crystal	symmetry	functional	density [g/cm³]	cohesive energy [eV/atom]
BiAsO5	Cc	r2SCAN+rVV10	7.10	3.75